Computed values

With GGA-PBE, we obtain for La2ScAl3O9 (Cmmm) (on the lattice of La2YAl3O9) a mean nearest-neighbour distance of 2.026 Å and an average Sc-site bond length (12 nearest neighbors) of 2.625 Å. Calculations on Ge1 Si7 (I-42m, #121) (-1.5% biaxial strain in the (001) plane, other dimensions held) with GGA-PBE yield a mean nearest-neighbour distance of 2.353 Å, a minimum first-shell distance around Ge of 2.398 Å and a longest Ge bond length in the first coordination shell of 2.398 Å. With GGA-PBE, we obtain for a free-standing 2D crystal of S2 W1 a mean nearest-neighbour distance of 2.428 Å, a vertical height h between the lowest and highest atoms of 3.486 Å, a length of lattice vector a of 3.200 Å, a b-axis length of 5.726 Å and an average W-site bond length (8 nearest neighbors) of 2.535 Å. Calculations on Ge2 Sn3 (P4/mbm, #127) (+1% uniaxial strain along [110], other dimensions held) with r²SCAN yield a mean nearest-neighbour distance of 3.010 Å and a minimum first-shell distance around Ge of 2.996 Å. With GGA-PBE, we obtain for a sheet of GeSe (-1.5% biaxial strain in its plane) a mean nearest-neighbour distance of 2.543 Å, a vertical height h between the lowest and highest atoms of 2.655 Å, a minimum first-shell distance around Se of 2.543 Å and a longest Se bond length in the first coordination shell of 2.656 Å. With r²SCAN, we obtain for C2 N2 Nb3 Ta1 (I4/mmm, #139) (-1.5% biaxial strain in the (001) plane, other dimensions held) a mean nearest-neighbour distance of 2.186 Å, a minimum first-shell distance around Nb of 2.186 Å and a longest Nb bond length in the first coordination shell of 2.249 Å. Calculations on Hf1 Nb1 O8 Zr2 (Pmm2, #25) (+2% biaxial strain in the (001) plane, other dimensions held) with GGA-PBEsol yield a mean nearest-neighbour distance of 2.079 Å, a minimum first-shell distance around Hf of 2.078 Å and a longest Hf bond length in the first coordination shell of 2.080 Å. With GGA-PBEsol, we obtain for SnGe2SiO8 (Imm2) (+3% biaxial strain in the (100) plane, other dimensions held) a mean nearest-neighbour distance of 1.883 Å, a minimum first-shell distance around Si of 1.837 Å and a longest Si bond length in the first coordination shell of 1.900 Å. Calculations on Al1 Ga3 P3 Sb1 (P3m1, #156) (on the lattice of Ga3AlAs3Sb) with GGA-PBEsol yield a mean nearest-neighbour distance of 2.463 Å and an average P-site bond length (4 nearest neighbors) of 2.467 Å. Calculations on InGaSSe (P3m1) (+2.4% biaxial strain in the (0001) plane, other dimensions held) with PBE+D3(BJ) yield a mean nearest-neighbour distance of 2.529 Å, a minimum first-shell distance around Se of 2.517 Å and a longest Se bond length in the first coordination shell of 2.639 Å. With r²SCAN, we obtain for Ir3 Pa1 (Pm-3m, #221) (+2.4% biaxial strain in the (001) plane, other dimensions held) a mean nearest-neighbour distance of 2.908 Å, a minimum first-shell distance around Pa of 2.908 Å and a longest Pa bond length in the first coordination shell of 2.942 Å. With GGA-PBEsol, we obtain for Al2 N5 Sc3 (Immm, #71) (+1.5% shear strain between [100] and [001]) a mean nearest-neighbour distance of 2.090 Å, a minimum first-shell distance around Sc of 2.163 Å and a longest Sc bond length in the first coordination shell of 2.229 Å. Calculations on anti-Ruddlesden-Popper Ca4Sb2O (+1.6% biaxial strain in the (001) plane, other dimensions held) with GGA-PBEsol yield a mean nearest-neighbour distance of 2.676 Å, a minimum first-shell distance around Sb of 3.178 Å and a longest Sb bond length in the first coordination shell of 3.364 Å. Calculations on As1 In4 P3 (R3m, #160) (+1.12% shear strain between [1-100] and [0001]) with GGA-PBEsol yield a mean nearest-neighbour distance of 2.555 Å, a minimum first-shell distance around In of 2.544 Å and a longest In bond length in the first coordination shell of 2.630 Å. With GGA-PBE, we obtain for GdLuGaAlO6 (Cm) (on the lattice of LuInGaAlO6) a mean nearest-neighbour distance of 1.966 Å and an average Gd-site bond length (4 nearest neighbors) of 2.212 Å. Calculations on a free-standing 2D crystal of O2 Pb1 Sn1 (+1.5% uniaxial strain along a shortest lattice vector, other dimensions held) with GGA-PBEsol yield a mean nearest-neighbour distance of 2.258 Å, a vertical height h between the lowest and highest atoms of 2.362 Å, a minimum first-shell distance around O of 2.242 Å and a longest O bond length in the first coordination shell of 2.304 Å. Calculations on C6 Hf5 Zr1 (C2/m, #12) (on the lattice of ZrTa5C6) with r²SCAN yield a mean nearest-neighbour distance of 2.244 Å and an average Hf-site bond length (6 nearest neighbors) of 2.250 Å. With GGA-PBEsol, we obtain for Hg3 Se1 Te2 (I-4m2, #119) (on the lattice of Cd3SeTe2) a mean nearest-neighbour distance of 2.736 Å and an average Hg-site bond length (4 nearest neighbors) of 2.755 Å. Calculations on Br5 Cl1 Rb6 (C2/m, #12) (+1% biaxial strain in the (100) plane, other dimensions held) with r²SCAN yield a mean nearest-neighbour distance of 3.545 Å, a minimum first-shell distance around Rb of 3.530 Å and a longest Rb bond length in the first coordination shell of 4.197 Å. With GGA-PBEsol, we obtain for W2TiGeSi5 (I4mm) (+3% biaxial strain in the (001) plane, other dimensions held) a mean nearest-neighbour distance of 2.637 Å, a minimum first-shell distance around Si of 2.603 Å and a longest Si bond length in the first coordination shell of 2.812 Å. With GGA-PBEsol, we obtain for Eu3 In4 Pt4 (I-43m, #217) (on the lattice of Eu3Ni4In4) a mean nearest-neighbour distance of 2.610 Å and an average Pt-site bond length (7 nearest neighbors) of 2.623 Å. With GGA-PBEsol, we obtain for SrCd2F6 (P-3m1) (on the lattice of SrCa2F6) a mean nearest-neighbour distance of 2.341 Å and an average Cd-site bond length (8 nearest neighbors) of 2.366 Å. Calculations on B3 N4 Sc1 (Imm2, #44) (on the lattice of AlB3N4) with r2SCAN+D3(BJ) yield a mean nearest-neighbour distance of 1.483 Å and an average Sc-site bond length (3 nearest neighbors) of 1.747 Å. With GGA-PBE, we obtain for As1 Ga5 P4 (Imm2, #44) (on the lattice of Al5P4As) a mean nearest-neighbour distance of 2.391 Å and an average Ga-site bond length (4 nearest neighbors) of 2.404 Å. With GGA-PBE, we obtain for Rh2O3(II)-type In2O3 (+6.75% shear strain between [010] and [100]) a mean nearest-neighbour distance of 2.161 Å, a minimum first-shell distance around In of 2.149 Å and a longest In bond length in the first coordination shell of 2.386 Å. With GGA-PBE, we obtain for IrAgCdSn (P21) (+1.6% biaxial strain in the (100) plane, other dimensions held) a mean nearest-neighbour distance of 2.746 Å, a minimum first-shell distance around Ag of 2.766 Å and a longest Ag bond length in the first coordination shell of 3.465 Å. Calculations on Pb4 Se5 Sn1 (I4/mmm, #139) (+0.75% shear strain between [100] and [001]) with LDA yield a mean nearest-neighbour distance of 2.989 Å, a minimum first-shell distance around Sn of 2.946 Å and a longest Sn bond length in the first coordination shell of 3.008 Å. With GGA-PBEsol, we obtain for HfTa2Mo3C6 (Pm) (+5.4% shear strain between [001] and [010]) a mean nearest-neighbour distance of 2.131 Å, a minimum first-shell distance around Ta of 2.123 Å and a longest Ta bond length in the first coordination shell of 2.286 Å. With GGA-PBEsol, we obtain for C5 Nb4 Ta1 (C2/m, #12) (on the lattice of TaNb4N5) a mean nearest-neighbour distance of 2.179 Å and an average C-site bond length (6 nearest neighbors) of 2.192 Å. With GGA-PBEsol, we obtain for a sheet of CoBr2 (+0.8% uniaxial strain along a shortest lattice vector) a mean nearest-neighbour distance of 2.529 Å, a vertical height h between the lowest and highest atoms of 2.854 Å, a minimum first-shell distance around Co of 2.529 Å, a longest Co bond length in the first coordination shell of 2.537 Å and an in-plane strain perpendicular to the loading direction of -0.478 %. With GGA-PBEsol, we obtain for a sheet of MgMnBr4 a mean nearest-neighbour distance of 2.659 Å, a vertical height h between the lowest and highest atoms of 3.008 Å, a length of lattice vector a of 3.805 Å, a b-axis length of 6.587 Å and an average Mn-site bond length (6 nearest neighbors) of 2.658 Å. With GGA-PBE, we obtain for a sheet of Sb2OTe2 (+1.5% biaxial strain in its plane) a mean nearest-neighbour distance of 2.498 Å, a vertical height h between the lowest and highest atoms of 4.022 Å, a minimum first-shell distance around Te of 2.786 Å and a longest Te bond length in the first coordination shell of 3.091 Å.